{"formula": "interstitial O in amorphous In-Ga-Zn oxide (In:Ga:Zn = 4:2:3)", "case": "at a site where it rests at charge 0 as a peroxide ion, with O bonded to Ga at 1.92 Å, Zn at 2.08 Å, and O bonded to Zn at 1.94 Å, Zn at 1.99 Å", "xc": "r2SCAN", "remark": "a learned potential made the glass; not checked against measurements, and a related check on crystals missed; a single hole may be bound too weakly; one site in one model", "effective correlation energy U [eV]": -0.48}
{"formula": "O vacancy near the amorphous Al2O3/amorphous InGaZn4O7 interface", "case": "3.0 Å into the amorphous Al2O3 from interface 2, at a site bonded to 3 Al", "xc": "TASK", "remark": "one site in one model; includes a wider rearrangement of the stack; not converged with the cell's size; a lower structure may be missing; the same calculation in HSE06 missed its lab check", "effective correlation energy U (charge +1) [eV]": -1.17}
{"formula": "molecular O2 interstitial defect in amorphous InGaO (In/Ga = 1/2)", "case": "at a site beside a void where it rests at charge 0 as a triplet O2 molecule, with O bonded to no metal, and O bonded to no metal", "xc": "HISS", "remark": "a learned potential made the glass; not checked against measurements, and a related check on crystals missed; one site in one model", "effective correlation energy U [eV]": 0.27}
{"formula": "O vacancy near the amorphous SiO2/amorphous InGaZnO4 interface", "case": "4.3 Å into the amorphous InGaZnO4 from interface 2, at a site bonded to 4 Zn", "xc": "HSE06", "remark": "one site in one model; a nearby site is lower; a lower state of another sort isn't counted; includes a wider rearrangement of the stack; not converged with the cell's size; a lower structure may be missing; this method missed its lab check", "effective correlation energy U (charge +1) [eV]": -0.60}